DFT results

compound & space group & case & method & result \\
\hline
boron subarsenide (B₆As) & - & Te replacing As (Te_As), site fraction 1/4 & GGA-PBEsol & lattice constant a 6.196 Å; lattice parameter c 11.96 Å; average distance from the dopant site to its 3 nearest neighbors 2.113 Å; relative change in volume per atom 3.056 % \\
BaLiTeF & P4/nmm, no. 129 & - & GGA-PBEsol & lattice constant a 4.467 Å; lattice parameter c 9.616 Å; theoretical density 5.035 g/cm³; mean NN distance 2.711 Å; closest atom–atom distance 2.649 Å \\
Zr₄Co₇Ge₆ & Im3̄m, no. 229 & Hf replacing Zr (Hf_Zr), x_Hf = 12.5% & GGA-PBE & lattice constant a 7.877 Å; average distance from the dopant site to its 12 nearest neighbors 2.805 Å; relative change in volume per atom -0.136 % \\
rock-salt LaSb & Fm-3m & Hf substituting for La, 1 in 16 & GGA-PBEsol & lattice constant a 6.404 Å; average distance from the dopant site to its 6 nearest neighbors 3.017 Å; relative change in volume per atom -2.164 % \\